Calculations on Au5Ba2SbAs2 (P-4m2, tetragonal) with DFT (PBEsol) yield a formation energy of -0.44 eV/atom.

With r2SCAN meta-GGA, we obtain for AgAu2Y3Cd3 (P-62m, hexagonal) a formation energy of -0.65 eV/atom.

With DFT-LDA, we obtain for Sc3Cu (Immm) (remark: doubtful: it includes the strain energy of another functional's geometry) a formation energy of -0.09 eV/atom.

With DFT (PBEsol), we obtain for Zn3LiRu2Zr6 (I4mm, tetragonal) a formation energy of -0.31 eV/atom.

Calculations on a nanosheet of CdI2 (cadmium diiodide) (P-3m1, trigonal) (1 monolayer) with PBEsol+D3(BJ) (remark: doubtful: it includes the strain energy of another functional's geometry) yield a formation energy of -0.82 eV/atom.

With DFT (PBEsol), we obtain for Rh8Ir (I4/mmm, tetragonal) a formation energy of -0.01 eV/atom.

Calculations on Sn3RuFe2 (Imma, orthorhombic) with DFT (PBEsol) yield a formation energy of -0.08 eV/atom.

With DFT (PBEsol), we obtain for Sc2Pd2Pt2Zn3 (Cm) a formation energy of -0.80 eV/atom.

Calculations on V2BiYO8 (I-4m2, tetragonal) with r²SCAN+rVV10 yield a formation energy of -2.74 eV/atom.

Calculations on ZnCa2NSb (P21/m, monoclinic) with rev-vdW-DF2 (remark: doubtful: it includes the strain energy of another functional's geometry) yield a formation energy of -0.87 eV/atom.

Calculations on Y3LaO6 (R-3) with SevenNet-0 (machine-learned potential) yield a formation energy of -3.48 eV/atom.

Calculations on MgSnF6 (magnesium hexafluorostannate) (R-3, rhombohedral) with r2SCAN meta-GGA yield a formation energy of -3.17 eV/atom.